At the HSE level, Ti2CuAl3 (P63/mmc, no. 194) (shear strain of +1.2% between the [11-20] and [0001] directions) (remark: doubtful) shows an energy relative to the unstrained cell of 0.553 meV/atom and a shear stress of 0.974 GPa.

At the r²SCAN level, RaAs2O6 (P-31m, no. 162) (uniaxial strain ε = +1.6% along [1-100]) shows an energy relative to the unstrained cell of 1.953 meV/atom and a uniaxial stress, positive in tension of 2.992 GPa.

According to SevenNet-l3i5 (machine-learned potential), Sc5Ag4In (P4/mmm, no. 123) ((001)-plane biaxial strain: +2.25%, cell clamped out of plane) has an energy relative to the unstrained cell of 8.672 meV/atom and a mean in-plane stress, positive in tension of 2.836 GPa.

According to r²SCAN, CsSrH3 (Pm-3m, no. 221) (+2% [001] uniaxial strain, lateral dimensions fixed) has an energy relative to the unstrained cell of 0.803 meV/atom and a uniaxial stress, positive in tension of 0.866 GPa.